Relaxed structures from a DFT study of CHC adsorbed on Al-terminated Ni2Al3(10-11)

They can include metastable forms and reference structures, such as a clean host or a free molecule. Learned potentials proposed many of the starting structures, and made any amorphous part.

A slab (Al60C2HNi30), relaxed in rev-vdW-DF2 with the first 50 atoms held:
93
Lattice="11.7163 0 0 -5.5533 10.3166 0 0 0 25" pbc="T T F"
Al 5.361 1.13 6
Al 1.908 3.193 6
Al -1.546 5.256 6
Al 6.716 7.32 6
Al 3.262 9.383 6
Al 2.685 0.572 6.107
Al 8.154 1.882 6.054
Al -0.769 2.635 6.107
Al 4.7 3.946 6.054
Al 7.493 4.698 6.107
Al 1.246 6.009 6.054
Al 4.039 6.762 6.107
Al -2.208 8.072 6.054
Al 0.585 8.825 6.107
Al 6.055 10.136 6.054
Ni 9.837 0.777 7.418
Ni 6.383 2.841 7.418
Ni 2.929 4.904 7.418
Ni -0.524 6.967 7.418
Ni -3.978 9.031 7.418
Ni 7.162 0.221 7.528
Ni 3.708 2.284 7.528
Ni 0.254 4.348 7.528
Ni -3.2 6.411 7.528
Ni 5.063 8.474 7.528
Al 2.598 0.427 8.839
Al -0.856 2.49 8.839
Al 7.407 4.553 8.839
Al 3.953 6.617 8.839
Al 0.499 8.68 8.839
Al 5.391 1.179 8.892
Al 8.184 1.932 8.946
Al 1.937 3.243 8.892
Al 4.73 3.995 8.946
Al -1.517 5.306 8.892
Al 1.276 6.059 8.946
Al 6.746 7.369 8.892
Al -2.178 8.122 8.946
Al 3.292 9.433 8.892
Al 6.085 10.185 8.946
Ni 7.074 0.074 10.257
Ni 3.62 2.138 10.257
Ni 0.166 4.201 10.257
Ni -3.287 6.264 10.257
Ni 4.975 8.328 10.257
Ni 0.945 1.582 10.366
Ni 9.207 3.645 10.366
Ni 5.753 5.708 10.366
Ni 2.299 7.771 10.366
Ni -1.155 9.835 10.366
Al 8.103 1.785 11.629
Al 4.653 3.864 11.638
Al -2.247 7.996 11.645
Al 6.006 10.056 11.635
Al 2.611 0.449 11.718
Al 7.415 4.568 11.701
Al -1.504 5.37 11.74
Al 1.185 5.904 11.708
Al 3.972 6.628 11.691
Al 0.505 8.701 11.718
Al 5.413 1.214 11.772
Al -0.822 2.552 11.764
Al 1.979 3.297 11.752
Al 6.771 7.411 11.774
Al 3.317 9.465 11.759
Ni 9.869 0.818 13.25
Ni 0.809 1.4 13.207
Ni 9.08 3.426 13.15
Ni 2.975 5.022 13.235
Ni 5.674 5.514 13.194
Ni 2.225 7.619 13.17
Ni -1.283 9.665 13.216
Ni 6.407 2.934 13.262
Ni -0.42 7.033 13.291
Ni -3.891 9.096 13.277
Al 7.958 1.609 14.4
Al 1.752 3.279 14.426
Al 4.487 3.695 14.411
Al -1.39 5.117 14.372
Al 4.145 6.852 14.432
Al -2.319 7.728 14.418
Al 5.891 9.794 14.395
Al 2.684 0.695 14.482
Al 5.311 1.138 14.479
Al 7.614 4.747 14.451
Al 6.775 7.262 14.482
Al 0.605 8.911 14.478
Al 3.233 9.367 14.481
Al -0.894 2.459 14.628
Al 1.295 6.07 14.721
C -0.089 3.986 15.499
C 1.013 4.636 16.06
H 1.575 4.268 16.934

A slab (Al60C2HNi30), relaxed in rev-vdW-DF2 with the first 50 atoms held:
93
Lattice="11.7163 0 0 -5.5533 10.3166 0 0 0 25" pbc="T T F"
Al 5.361 1.13 6
Al 1.908 3.193 6
Al -1.546 5.256 6
Al 6.716 7.32 6
Al 3.262 9.383 6
Al 2.685 0.572 6.107
Al 8.154 1.882 6.054
Al -0.769 2.635 6.107
Al 4.7 3.946 6.054
Al 7.493 4.698 6.107
Al 1.246 6.009 6.054
Al 4.039 6.762 6.107
Al -2.208 8.072 6.054
Al 0.585 8.825 6.107
Al 6.055 10.136 6.054
Ni 9.837 0.777 7.418
Ni 6.383 2.841 7.418
Ni 2.929 4.904 7.418
Ni -0.524 6.967 7.418
Ni -3.978 9.031 7.418
Ni 7.162 0.221 7.528
Ni 3.708 2.284 7.528
Ni 0.254 4.348 7.528
Ni -3.2 6.411 7.528
Ni 5.063 8.474 7.528
Al 2.598 0.427 8.839
Al -0.856 2.49 8.839
Al 7.407 4.553 8.839
Al 3.953 6.617 8.839
Al 0.499 8.68 8.839
Al 5.391 1.179 8.892
Al 8.184 1.932 8.946
Al 1.937 3.243 8.892
Al 4.73 3.995 8.946
Al -1.517 5.306 8.892
Al 1.276 6.059 8.946
Al 6.746 7.369 8.892
Al -2.178 8.122 8.946
Al 3.292 9.433 8.892
Al 6.085 10.185 8.946
Ni 7.074 0.074 10.257
Ni 3.62 2.138 10.257
Ni 0.166 4.201 10.257
Ni -3.287 6.264 10.257
Ni 4.975 8.328 10.257
Ni 0.945 1.582 10.366
Ni 9.207 3.645 10.366
Ni 5.753 5.708 10.366
Ni 2.299 7.771 10.366
Ni -1.155 9.835 10.366
Al 1.213 5.928 11.63
Al 6.005 10.058 11.632
Al 2.608 0.455 11.722
Al 8.075 1.794 11.689
Al -0.851 2.493 11.688
Al 4.682 3.842 11.666
Al -1.468 5.351 11.73
Al 3.97 6.624 11.705
Al -2.265 7.987 11.654
Al 0.528 8.722 11.736
Al 5.401 1.225 11.778
Al 1.959 3.282 11.784
Al 7.421 4.593 11.753
Al 6.756 7.416 11.773
Al 3.326 9.475 11.77
Ni 9.14 3.517 13.1
Ni 0.812 1.377 13.192
Ni 6.468 2.896 13.174
Ni 5.656 5.548 13.219
Ni -0.468 7.041 13.231
Ni 2.193 7.583 13.193
Ni -1.269 9.647 13.213
Ni 9.842 0.909 13.309
Ni 3.012 4.984 13.289
Ni -3.944 9.118 13.276
Al -0.678 2.793 14.403
Al -1.603 5.284 14.4
Al 1.065 5.665 14.386
Al 4.123 6.954 14.418
Al 5.794 9.784 14.389
Al 2.697 0.621 14.495
Al 5.424 0.935 14.545
Al 1.979 3.122 14.496
Al 4.598 3.713 14.487
Al 6.783 7.241 14.464
Al -2.339 7.842 14.461
Al 3.049 9.527 14.461
Al 0.57 8.72 14.559
Al 8.196 1.961 14.749
Al 7.518 4.631 14.687
C 6.124 2.596 15.231
C 7.22 3.157 16.043
H 7.157 3.161 17.139

A slab (Al60C2HNi30), relaxed in rev-vdW-DF2 with the first 50 atoms held:
93
Lattice="11.7163 0 0 -5.5533 10.3166 0 0 0 25" pbc="T T F"
Al 5.361 1.13 6
Al 1.908 3.193 6
Al -1.546 5.256 6
Al 6.716 7.32 6
Al 3.262 9.383 6
Al 2.685 0.572 6.107
Al 8.154 1.882 6.054
Al -0.769 2.635 6.107
Al 4.7 3.946 6.054
Al 7.493 4.698 6.107
Al 1.246 6.009 6.054
Al 4.039 6.762 6.107
Al -2.208 8.072 6.054
Al 0.585 8.825 6.107
Al 6.055 10.136 6.054
Ni 9.837 0.777 7.418
Ni 6.383 2.841 7.418
Ni 2.929 4.904 7.418
Ni -0.524 6.967 7.418
Ni -3.978 9.031 7.418
Ni 7.162 0.221 7.528
Ni 3.708 2.284 7.528
Ni 0.254 4.348 7.528
Ni -3.2 6.411 7.528
Ni 5.063 8.474 7.528
Al 2.598 0.427 8.839
Al -0.856 2.49 8.839
Al 7.407 4.553 8.839
Al 3.953 6.617 8.839
Al 0.499 8.68 8.839
Al 5.391 1.179 8.892
Al 8.184 1.932 8.946
Al 1.937 3.243 8.892
Al 4.73 3.995 8.946
Al -1.517 5.306 8.892
Al 1.276 6.059 8.946
Al 6.746 7.369 8.892
Al -2.178 8.122 8.946
Al 3.292 9.433 8.892
Al 6.085 10.185 8.946
Ni 7.074 0.074 10.257
Ni 3.62 2.138 10.257
Ni 0.166 4.201 10.257
Ni -3.287 6.264 10.257
Ni 4.975 8.328 10.257
Ni 0.945 1.582 10.366
Ni 9.207 3.645 10.366
Ni 5.753 5.708 10.366
Ni 2.299 7.771 10.366
Ni -1.155 9.835 10.366
Al 4.649 3.862 11.626
Al 1.189 5.914 11.63
Al -2.258 7.981 11.635
Al 6.004 10.05 11.64
Al 2.609 0.436 11.699
Al 8.073 1.794 11.652
Al -0.844 2.512 11.714
Al 7.408 4.563 11.711
Al 3.97 6.638 11.691
Al 0.518 8.7 11.709
Al 1.964 3.272 11.817
Al -1.498 5.338 11.758
Al 6.77 7.407 11.769
Al 3.316 9.476 11.752
Al 5.379 1.201 11.867
Ni 2.197 7.596 13.137
Ni 0.838 1.395 13.193
Ni 9.105 3.469 13.154
Ni 2.956 5.029 13.199
Ni 5.641 5.528 13.202
Ni -0.482 7.01 13.245
Ni -1.245 9.618 13.177
Ni 9.864 0.849 13.255
Ni 6.431 2.902 13.289
Ni -3.937 9.108 13.284
Al 4.495 3.673 14.34
Al 2.758 0.635 14.396
Al 1.144 5.804 14.444
Al 4.051 6.836 14.45
Al -2.367 7.772 14.412
Al 3.164 9.4 14.448
Al 5.867 9.863 14.423
Al 8.06 1.725 14.475
Al -0.778 2.633 14.492
Al 7.538 4.744 14.465
Al -1.512 5.188 14.464
Al 6.696 7.291 14.48
Al 0.59 8.75 14.493
Al 1.8 3.233 14.608
Al 5.528 0.978 14.691
C 3.357 2.419 15.472
C 4.05 1.317 16.003
H 3.707 0.753 16.889

A slab (Al60C2HNi30), relaxed in rev-vdW-DF2 with the first 50 atoms held:
93
Lattice="11.7163 0 0 -5.5533 10.3166 0 0 0 25" pbc="T T F"
Al 5.361 1.13 6
Al 1.908 3.193 6
Al -1.546 5.256 6
Al 6.716 7.32 6
Al 3.262 9.383 6
Al 2.685 0.572 6.107
Al 8.154 1.882 6.054
Al -0.769 2.635 6.107
Al 4.7 3.946 6.054
Al 7.493 4.698 6.107
Al 1.246 6.009 6.054
Al 4.039 6.762 6.107
Al -2.208 8.072 6.054
Al 0.585 8.825 6.107
Al 6.055 10.136 6.054
Ni 9.837 0.777 7.418
Ni 6.383 2.841 7.418
Ni 2.929 4.904 7.418
Ni -0.524 6.967 7.418
Ni -3.978 9.031 7.418
Ni 7.162 0.221 7.528
Ni 3.708 2.284 7.528
Ni 0.254 4.348 7.528
Ni -3.2 6.411 7.528
Ni 5.063 8.474 7.528
Al 2.598 0.427 8.839
Al -0.856 2.49 8.839
Al 7.407 4.553 8.839
Al 3.953 6.617 8.839
Al 0.499 8.68 8.839
Al 5.391 1.179 8.892
Al 8.184 1.932 8.946
Al 1.937 3.243 8.892
Al 4.73 3.995 8.946
Al -1.517 5.306 8.892
Al 1.276 6.059 8.946
Al 6.746 7.369 8.892
Al -2.178 8.122 8.946
Al 3.292 9.433 8.892
Al 6.085 10.185 8.946
Ni 7.074 0.074 10.257
Ni 3.62 2.138 10.257
Ni 0.166 4.201 10.257
Ni -3.287 6.264 10.257
Ni 4.975 8.328 10.257
Ni 0.945 1.582 10.366
Ni 9.207 3.645 10.366
Ni 5.753 5.708 10.366
Ni 2.299 7.771 10.366
Ni -1.155 9.835 10.366
Al 4.648 3.875 11.615
Al -2.236 7.997 11.64
Al 2.606 0.439 11.701
Al 8.101 1.799 11.651
Al -0.831 2.53 11.741
Al 1.972 3.264 11.735
Al 7.418 4.578 11.689
Al 1.181 5.904 11.674
Al 3.988 6.659 11.74
Al 5.99 10.055 11.658
Al 5.406 1.244 11.758
Al -1.503 5.36 11.76
Al 6.794 7.416 11.766
Al 0.53 8.745 11.771
Al 3.301 9.472 11.786
Ni 2.967 4.942 13.144
Ni 2.207 7.602 13.12
Ni 0.816 1.393 13.214
Ni 6.433 2.989 13.226
Ni 9.108 3.475 13.191
Ni 5.656 5.527 13.217
Ni -1.271 9.669 13.239
Ni 9.851 0.848 13.291
Ni -0.467 7.03 13.252
Ni -3.915 9.136 13.265
Al 2.749 0.728 14.447
Al 7.975 1.697 14.448
Al 1.776 3.27 14.414
Al 4.458 3.62 14.355
Al 7.616 4.865 14.427
Al -2.405 7.703 14.375
Al 5.392 1.15 14.455
Al -0.797 2.597 14.549
Al -1.384 5.174 14.451
Al 6.65 7.356 14.47
Al 3.237 9.367 14.52
Al 5.895 9.876 14.459
Al 1.25 5.903 14.571
Al 4.061 6.599 14.596
Al 0.464 8.819 14.619
C 2.448 7.433 15.29
C 1.931 8.658 15.912
H 2.037 8.86 16.985
